Formula & Symmetry & Case & Theory & Remark & Result \\
\hline
CuP$_{2}$O$_{6}$ & I4$_{1}$22, no. 98 & - & DFT-PBEsol & - & computed smallest valence-to-conduction band separation at the same k-point 1.04 eV \\
Cs$_{2}$NiSbAs & Amm2, no. 38 & - & DFT-r2SCAN & - & volume per atom 35 Å³ per atom \\
NbBr4F & I-4 & start: r²SCAN & G0W0@r2SCAN & - & G0W0-corrected r2SCAN minimum direct band gap 3.58 eV; offset of the smallest direct gap above the band gap in G0W0 starting from r2SCAN 0.02 eV \\
LaNi$_{4}$P$_{4}$Sr & P4/mmm & no spin & DFT-r2SCAN & - & modulus of elasticity in shear 46 GPa; E-modulus 118 GPa \\
Rb2MnGeCl6 & Fm-3m & transition: Néel & PBE force theorem, Monte Carlo & - & T_N (magnetic force theorem) 37 K \\
intermetallic Ti$_{4}$Ga & I4/m, no. 87 & - & DFT-r2SCAN & the magnetic order is undecided & maximum on-site magnetic moment 0.53 Bohr magnetons; magnetization 0.00 T; magnitude of the spin polarization at the Fermi level 0.0 %; min(E$_{non}$-FM) − E$_{FM}$ -1 meV per magnetic atom \\
lithium copper nitride (Li$_{2}$CuN) & P6/mmm, no. 191 & - & DFT-HSE06 & - & computed E$_{gap}$ 0.6 eV \\
calcium manganese oxide (CaMnO$_{2}$) & Pmmn, no. 59 & - & r2SCAN+U & - & magnetization M 0.0 μ_B/atom \\
MgZnOS & P6$_{3}$mc, no. 186 & - & r2SCANh & - & computed smallest valence-to-conduction band separation at the same k-point 2.68 eV; theoretical density 3.89 g/cm^3; E$_{compound}$ − E$_{competing}$ phases 271 meV/atom \\
intermetallic ScIrGa & P-62m, no. 189 & - & DFT-r2SCAN & - & modulus of elasticity in shear 32.8 GPa; E-modulus 92 GPa \\
MoTeS & P2$_{1}$/m, no. 11 & - & r2SCAN+D4 & - & theoretical density 6.27 g/cm^3; density of states at the Fermi level 0.389 per eV per atom \\
barium beryllium nitride (BaBe$_{2}$N$_{2}$) & I4/mcm, no. 140 & - & r2SCAN+rVV10 & - & heat of formation -1.2 eV per atom \\
V$_{2}$(BO$_{3}$)(CO$_{3}$) & P2/c, no. 13 & - & DFT-r2SCAN & - & volume per atom 9 Å³ per atom \\
intermetallic Gd$_{4}$Bi$_{3}$ & I-43d, no. 220 & - & r2SCAN+rVV10 & - & theoretical density 9.95 g/cm^3; E$_{compound}$ − E$_{competing}$ phases -27 meV/atom; energy of cohesion 4.56 eV per atom; density of states at the Fermi level 0.21 per eV per atom \\
antiperovskite Ba$_{3}$SnO & - & - & DFT-PBE & - & heat of formation -1.4 eV per atom \\
uranium oxide (U$_{5}$O$_{13}$) & P2/m, no. 10 & - & r2SCAN+rVV10 & - & maximum on-site magnetic moment 0.88 Bohr magnetons; magnetization 0.00 T; min(E$_{non}$-FM) − E$_{FM}$ -11 meV per magnetic atom \\